First-principles data

Bi4AsPSe3S (space group #8) | r²SCAN+D4 (remark: doubtful: it includes the strain energy of another functional's geometry) | enthalpy of mixing ΔH_mix from the Cm end members Bi4As2Se3S and Bi4P2Se3S: 4.144 meV atom⁻¹